First-principles data

Task: estimate the HSEsol result for an indium-for-silver substitution in Ba2AgZn4Ge3 (P-4m2, #115) (1 in 4).
Answer: density of states within about 0.4 eV of the Fermi energy 0.241 states/eV per atom

Task: estimate the DFT (PBEsol) result for neutral zinc on the magnesium site (next to 8 Mg and 2 Zn) in BaMg11Zn (P-1, #2) (26-atom cell).
Answer: density of states within about 0.4 eV of the Fermi energy 0.461 states/eV per atom

Q: What does DFT (PBEsol) give for an arsenic-for-tellurium substitution (next to 1 Pt and 2 V) in a sheet of PtV2Te6 (1 in 18)?
A: The density of states within about 0.4 eV of the Fermi energy is 0.608 states/eV per atom, the spin polarisation in the vicinity of the Fermi level is -7.24 % and the maximum local spin moment is 0.937 μB.

Q: What does r2SCAN+rVV10 give for neutral scandium on the cobalt site in ScCoNiGa (F-43m, #216) (32-atom cell)?
A: The density of states within about 0.4 eV of the Fermi energy is 0.335 states/eV per atom, the spin polarisation in the vicinity of the Fermi level is 57.21 %, the total spin moment ms of the cell is 8.373 μB and the maximum local spin moment is 1.306 μB.

Q: What does DFT (r2SCAN) give for a lead-for-silver substitution in Ag2IrF6 (P-31m, #162) (1 in 6) (remark: doubtful)?
A: The density of states within about 0.4 eV of the Fermi energy is 0.365 states/eV per atom.

Q: What does DFT (r2SCAN) give for Mn2Co3Ni3 (P4mm)?
A: The density of states within about 0.4 eV of the Fermi energy is 0.729 states/eV per atom, the spin polarisation in the vicinity of the Fermi level is -48.44 % and the maximum local spin moment is 3.610 μB.

Task: estimate the DFT (r2SCAN) result for Sc4AgZn2Al (R-3m, #166).
Answer: density of states within about 0.4 eV of the Fermi energy 0.698 states/eV per atom

Task: estimate the DFT (PBEsol) result for a zinc-for-arsenic substitution in Ti4As3 (I-43d, #220) (1 in 12).
Answer: density of states within about 0.4 eV of the Fermi energy 0.717 states/eV per atom